DFT results

crystal  case  functional  remark  result
non-crystalline SiO<sub>2</sub> with 4.1 surface OH groups per square nanometer  reaction O-[C4H12NSi]* + Ru(EtCp)2 → O-Ru(EtCp)* + [C4H12NSi]EtCp (Ru(EtCp)2 = bis(ethylcyclopentadienyl)ruthenium) at a full inhibitor layer of bis(dimethylamino)dimethylsilane (bound by SiMe2(NMe2)2 + H* → SiC4H12N* + C2H7N; 2.1 per nm²), less one molecule per cell,, 1.45 nm² supercell, gas pressure 10 Pa  transition-state theory on rev-vdW-DF2//r2SCAN+rVV10  not checked against measurements; a higher saddle may lie on the way; an unconfirmed saddle; one patch of a glass that a learned potential made; the reference layer relaxed to a lower form; the slab has a lower form; with estimated vibrations  common logarithm of the net per-site reaction rate in s⁻¹ at 150 °C, competition from other reactions ignored -40.7; common logarithm of the net per-site reaction rate in s⁻¹ at 250 °C, competition from other reactions ignored -33.5; common logarithm of the net per-site reaction rate in s⁻¹ at 350 °C, competition from other reactions ignored -28.7
clean (110) surface of tungsten  reaction Ru(tmm)(CO)3 → Ru(tmm)(CO)2* + CO* (Ru(tmm)(CO)3 = tricarbonyl(trimethylenemethane)ruthenium) at a full inhibitor layer of 3-hexyne (bound by hexyne → C6H9* + ½ H2; 3.4 per nm²), 1.48 nm² supercell, gas pressure 10 Pa  transition-state theory on r2SCAN+rVV10  not checked against measurements; a higher saddle may lie on the way; with estimated vibrations  common logarithm of the net per-site reaction rate in s⁻¹ at 150 °C, competition from other reactions ignored -29.2; common logarithm of the net per-site reaction rate in s⁻¹ at 250 °C, competition from other reactions ignored -24.2; common logarithm of the net per-site reaction rate in s⁻¹ at 350 °C, competition from other reactions ignored -20.8
clean (0001) surface of ruthenium  reaction Hf(NMe2)4 → Hf(NMe2)3* + NMe2* (Hf(NMe2)4 = tetrakis(dimethylamido)hafnium) at a full inhibitor layer of methanesulfonic acid (bound by MeSO3H → CH3SO3* + ½ H2; 5.7 per nm²), less one molecule per cell,, 1.57 nm² supercell, gas pressure 10 Pa  transition-state theory on rev-vdW-DF2//r2SCAN+rVV10  not checked against measurements; from a constrained structure, not a true saddle; the final products' energy is unknown; with estimated vibrations  common logarithm of the net per-site reaction rate in s⁻¹ at 150 °C, competition from other reactions ignored -51.4; common logarithm of the net per-site reaction rate in s⁻¹ at 250 °C, competition from other reactions ignored -42.8; common logarithm of the net per-site reaction rate in s⁻¹ at 350 °C, competition from other reactions ignored -37.0
non-crystalline Al<sub>2</sub>O<sub>3</sub> with 7.2 surface OH groups per square nanometer  reaction O-H* + Mo(PhEt)2 → O-Mo(PhEt)(PhEt·H)* (Mo(PhEt)2 = bis(ethylbenzene)molybdenum) at a full inhibitor layer of ethanol (bound by EtOH + OH* → C2H5O* + H2O; 5.4 per nm²), less one molecule per cell,, 1.11 nm² supercell, gas pressure 10 Pa  transition-state theory on HSE06-D3(BJ)//r2SCAN+rVV10  not checked against measurements; a spectator ligand has slipped on or left its metal; an unconfirmed saddle; crowded by its periodic images; one patch of a glass that a learned potential made; the product can fall back, so it assumes a further step that takes 1 s; the slab has a lower form; with estimated vibrations  common logarithm of the net per-site reaction rate in s⁻¹ at 150 °C, competition from other reactions ignored -36.4; common logarithm of the net per-site reaction rate in s⁻¹ at 250 °C, competition from other reactions ignored -32.6; common logarithm of the net per-site reaction rate in s⁻¹ at 350 °C, competition from other reactions ignored -29.9
bare TiN(100) slab  reaction [C5H7O2]* + Mo(MeCp)(CO)2(NO) → [C5H7O2]Mo(MeCp)(CO)(NO)* + CO (Mo(MeCp)(CO)2(NO) = dicarbonyl(methylcyclopentadienyl)(nitrosyl)molybdenum) at a full inhibitor layer of acetylacetone (enol) (bound by Hacac → C5H7O2* + ½ H2; 3.4 per nm²), 1.78 nm² supercell, gas pressure 10 Pa  transition-state theory on r2SCAN+rVV10  not checked against measurements; from a constrained structure, not a true saddle; its electronic state is in doubt; the final products' energy is unknown; with estimated vibrations  common logarithm of the net per-site reaction rate in s⁻¹ at 150 °C, competition from other reactions ignored -42.1; common logarithm of the net per-site reaction rate in s⁻¹ at 250 °C, competition from other reactions ignored -34.7; common logarithm of the net per-site reaction rate in s⁻¹ at 350 °C, competition from other reactions ignored -29.7
amorphous Si3N4 with 4.3 NH2 and 4.3 NH per nm²  reaction [C5HF6O2]* + MoCl5 → Cl* + [C5HF6O2]MoCl4 at a full inhibitor layer of hexafluoroacetylacetone (enol) (bound by Hhfac + NH2* → C5HO2F6* + NH3; 1.7 per nm²), 1.16 nm² cell, gas at 10 Pa  transition-state theory on rev-vdW-DF2//r2SCAN+rVV10  not checked against measurements; a higher saddle may lie on the way; its edge-sharing tetrahedra may be unusually reactive; one patch of a glass that a learned potential made; the slab has a lower form; with estimated vibrations  common logarithm of the net per-site reaction rate in s⁻¹ at 250 °C, competition from other reactions ignored -18.7; common logarithm of the net per-site reaction rate in s⁻¹ at 400 °C, competition from other reactions ignored -14.9; common logarithm of the net per-site reaction rate in s⁻¹ at 550 °C, competition from other reactions ignored -12.4
clean (110) surface of molybdenum  reaction PhSH → S* + C6H5* + H* (in which further bonds part too; PhSH = benzenethiol), 1.12 nm² supercell, gas pressure 10 Pa  transition-state theory on rev-vdW-DF2//r2SCAN+rVV10  this method missed its lab check on sticking probabilities; other bonds change too; with estimated vibrations  common logarithm of the net per-site reaction rate in s⁻¹ at 150 °C, competition from other reactions ignored 4.4; common logarithm of the net per-site reaction rate in s⁻¹ at 250 °C, competition from other reactions ignored 4.3; common logarithm of the net per-site reaction rate in s⁻¹ at 350 °C, competition from other reactions ignored 4.3; common logarithm of the net per-site reaction rate in s⁻¹ at 450 °C, competition from other reactions ignored 4.3
non-crystalline HfO<sub>2</sub> with 6.7 surface OH groups per square nanometer  reaction [C5H9O2]* + HfCp(NMe2)3 → NMe2* + [C5H9O2]Hf(C5H5)(NMe2)2* (HfCp(NMe2)3 = (cyclopentadienyl)tris(dimethylamido)hafnium) at a full inhibitor layer of pivalic acid (bound by tBuCOOH + OH* → C5H9O2* + H2O; 3.3 per nm²), less one molecule per cell,, 1.19 nm² supercell, gas pressure 10 Pa  transition-state theory on optB88-vdW//r2SCAN+rVV10  not checked against measurements; a product has no bond to the surface, and might desorb; an unconfirmed saddle; one patch of a glass that a learned potential made; with estimated vibrations  common logarithm of the net per-site reaction rate in s⁻¹ at 150 °C, competition from other reactions ignored -15.0; common logarithm of the net per-site reaction rate in s⁻¹ at 250 °C, competition from other reactions ignored -12.8; common logarithm of the net per-site reaction rate in s⁻¹ at 350 °C, competition from other reactions ignored -11.7
Cu<sub>2</sub>O(100) with a bridging OH density of 5.6 nm⁻², as a model of the native oxide on Cu  reaction O-H* + Hf(NMe2)4 → O-Hf(NMe2)3* + HNMe2 (Hf(NMe2)4 = tetrakis(dimethylamido)hafnium) at a full inhibitor layer of ethanol (bound by EtOH + OH* → C2H5O* + H2O; 5.6 per nm²), less one molecule per cell,, 1.43 nm² supercell, gas pressure 10 Pa  transition-state theory on rev-vdW-DF2//r2SCAN+rVV10  not checked against measurements; with estimated vibrations  common logarithm of the net per-site reaction rate in s⁻¹ at 150 °C, competition from other reactions ignored -15.2; common logarithm of the net per-site reaction rate in s⁻¹ at 250 °C, competition from other reactions ignored -13.5; common logarithm of the net per-site reaction rate in s⁻¹ at 350 °C, competition from other reactions ignored -12.4
bare Cu(111)  reaction HfCp(NMe2)3 → Hf(C5H5)(NMe2)2* + NMe2* (HfCp(NMe2)3 = (cyclopentadienyl)tris(dimethylamido)hafnium) at a full inhibitor layer of methanesulfonic acid (bound by MeSO3H → CH3SO3* + ½ H2; 5.4 per nm²), less one molecule per cell,, 1.48 nm² cell, gas at 10 Pa  transition-state theory on optB88-vdW//r2SCAN+rVV10  not checked against measurements; an unconfirmed saddle; the inhibitors move aside, over an unknown barrier; the product can fall back, so it assumes a further step that takes 1 s; the reference layer relaxed to a lower form; with estimated vibrations  common logarithm of the net per-site reaction rate in s⁻¹ at 150 °C, competition from other reactions ignored -21.5; common logarithm of the net per-site reaction rate in s⁻¹ at 250 °C, competition from other reactions ignored -20.7; common logarithm of the net per-site reaction rate in s⁻¹ at 350 °C, competition from other reactions ignored -20.1